Simulation summary

HSE06+D3 predicts that an atomically thin sheet of GaTeSiAs (bilayer, 180° twist, Te on top of Si) (remark: doubtful) has a CBM depth below vacuum of 4.37 eV.